Simulation summary

the gas-phase dissociative ionization e⁻ + Bi(NMe2)2 → Bi(NMe2) + NMe2⁺ + 2 e⁻ by r²SCAN-D4//ωB97X-D3(BJ) (remark: not checked against measurements; a ground state's spin is unsure; the ion is taken intact, though it has a lower isomer) -> thermochemical threshold energy at 0 K 9.89 eV
α-AlF3(11-20), reaction Al(CH3)2* + F* + CH4(g) → Al(CH3)3* + HF(g) at a top Al atom (originally bonded to 5 F), 1.39 nm² cell by RPBE//r²SCAN+rVV10 (remark: not checked against measurements; a state may be metastable; includes a rearrangement of the surface) -> reaction energy of the ligand's uptake 2.65 eV
gas-phase reaction HfEt2 → HfEt + Et by a collision-limit estimate on r²SCAN-D4//PBE0-D3(BJ) (remark: not checked against measurements) -> log10 of an upper bound on the high-pressure rate constant in s⁻¹ (200 °C) -10.8, log10 of an upper bound on the high-pressure rate constant in s⁻¹ (300 °C) -5.6, log10 of an upper bound on the high-pressure rate constant in s⁻¹ (400 °C) -1.9
CH₃C(CH₂)CH₃ adspecies on the Si termination of TaSi₂(10-12) by rev-vdW-DF2 -> zero-point energy change on adsorption 0.01 eV, net Bader charge on the adsorbate -1.19 e, work function change on adsorption (one adsorbate per 1.53 nm²) -0.45 eV, highest harmonic wavenumber of the adsorbate 2988 cm-1
amorphous In-Ga-Zn oxide (In:Ga:Zn = 2:1:3), In atom (bonded to 6 O; 3.52 Å from the defect) at an O vacancy holding one H (charge -1; as H on metal; the missing O was bonded to 2 In and 1 Zn; nearest metals Zn at 1.8 Å, In at 2.1 Å, In at 2.3 Å, In at 3.3 Å and In at 3.4 Å) by HSE06 on r²SCAN geometries (remark: such values missed their lab check, which had only other elements; a learned potential made the glass; metals trap two of the electrons, and in HSE06 such forms are almost never as stable as charge +1; includes a lasting rearrangement of the glass) -> quadrupole coupling C_Q of ¹¹⁵In -174 MHz
uncovered (110) face of molybdenum, C atom (bonded to 3 H and Si; one of 3 alike) of intact adsorbed SiMe3(OEt), surface coverage 0.89 nm⁻² by RPBE ΔSCF on r²SCAN+rVV10 geometries (remark: not checked against measurements; the hole is probably overscreened in this small cell; a charge-transfer final state, so the main line may lie higher) -> core-level C 1s binding-energy shift (relative to C bonded to 3 H and Si in gaseous SiMe3(OEt), after adding the adsorbate-free surface's work function) 0.06 eV
AlFI₃* on Al/Ir-terminated IrAl(110) by RPBE//rev-vdW-DF2 (remark: the same calculation in rev-vdW-DF2 missed its lab check; a bond is so stretched that an adsorbate may be little more than its pieces; some starts fell apart, so it may be short-lived) -> formation energy (against Al(s), HF(g), HI(g) and H2(g)) -5.71 eV
gas-phase reaction Al(C2H5)2Cp → Al(C2H5)2 + Cp by a collision-limit estimate on PBE0-D3(BJ) with Lindemann falloff (remark: not checked against measurements) -> log10 of an upper bound on the rate constant in s⁻¹ (300 °C, in 100 Pa of N2) -9.9
β-Si₃N₄(0001) with 6.0 surface NH₂ and 6.0 surface NH species per square nanometre, reaction N-H* + SiMe2(NMe2)2 → N-SiMe(NMe2)2* + CH4 (first ligand exchange), 1.50 nm² simulation cell by r²SCAN+rVV10 (remark: not checked against measurements) -> adsorption energy before reaction (negative if bound) -0.60 eV, reaction energy (from the separated reactants to the separated products) -1.12 eV, reaction energy (from the separated reactants to the adsorbed products, before desorption) -1.33 eV, desorption energy of the gaseous product 0.21 eV
cyclo-C(CCH)CCHCHCH adsorbed on the Ni/Si-terminated NiSi(111) surface by rev-vdW-DF2 (remark: this method missed its lab check) -> formation energy (against CH4(g) and H2(g)) 7.76 eV
Ru(0001), with a quarter layer of O in hcp hollows (2×2), surface Ru atom (bonded to 9 Ru, and to N of the adsorbate; 1.1 Å below the adsorbate-free surface's top heavy atom) beside intact adsorbed NF3, coverage 0.99 per nm² by r²SCAN on r²SCAN+rVV10 geometries (remark: at best metastable, as a reacted form is lower) -> Bader charge of Ru (ground state) 0.07 e, Bader charge of Ru (with the core hole, counting its charge) -0.21 e
Si–O bond cleavage by aqueous HF₂⁻ at Si(OH)₂-O in the Si(OH)₂O(SiH₂O) ring (a cluster model of strained SiO₂), microsolvated by 3 extra waters, 1 mol/L etchant, associative route by r²SCAN-D4/SMD//B3LYP-D4 (remark: this method missed its lab check) -> Gibbs energy barrier at 25 °C (largest rise from the reactants or any minimum reached first) 12.0 kJ/mol, log10 of the Eyring rate per bond in s⁻¹ (25 °C, 1 mol/L of etchant) 10.7
HfZrO4 (space group Pc), F on O's site next to N on O's site, polar orthorhombic phase, Hf and Zr in alternate (001) planes, charge +2, at a 3-fold site of O, C1 symmetry, local vibrational mode: the only one by r²SCAN (remark: its lab check passed, but had no case like this; the structure may be metastable in r2SCAN; may lie within the host's longitudinal optical band) -> harmonic wavenumber 798 cm-1
cation-codoped polar orthorhombic Hf₀.₅Zr₀.₅O₂ containing Ca (6.25% of cation sites) and W (6.25% of cation sites), fully relaxed, one Hf₁₄Zr₁₄Ca₂W₂O₆₄ special quasirandom structure (SQS), single-domain, x_1 along the long axis and x_3 along P, with P referenced to fluorite by r²SCAN+rVV10 (remark: not checked against measurements) -> piezoelectric constant e33 -1.61 C/m², piezoelectric constant e31 -1.96 C/m², piezoelectric constant e32 -1.68 C/m², piezoelectric constant e15 -0.26 C/m², piezoelectric constant e24 0.70 C/m²
amorphous SiO₂ with 4.1×10¹⁴ OH/cm², (1-ethyl-1,4-cyclohexadiene)(ethylbenzene)ruthenium adsorbed on a full inhibitor layer of acetic acid (bound by AcOH + OH* → C2H3O2* + H2O; 3.4 per nm²), less one molecule per cell,, surface cell area 1.45 nm², p = 10 Pa by transition-state theory on optB88-vdW//r²SCAN+rVV10 (remark: not checked against measurements; crowded by its periodic images; one patch of a glass that a learned potential made; the slab has a lower form; with estimated vibrations) -> log10 of the equilibrium fractional coverage by the intact molecule, ignoring reactions (250 °C) -4.9
gas-phase dissociation Hf(NMe2)(OEt)⁺ → Hf(NMe2) + OEt⁺ (rearranged) by ωB97M-V//ωB97X-D3(BJ) (remark: not checked against measurements) -> dissociation energy at 0 K 5.38 eV